Pt4Pd5Ge4 in P-1, No. 2, neutral point defect v(Ge), relative to the pure elements, supercell of 26 atoms
functional: PET-OMat-S (machine-learned potential)
defect formation enthalpy ΔH_f: 1.73 eV

VTe4 in Cccm, No. 66, neutral point defect Va(Te), 30-atom host supercell
functional: r2SCAN meta-GGA
mean outward relaxation of the nearest neighbours around the defect: -0.140 Å
largest atomic shift in the host crystal: 0.848 Å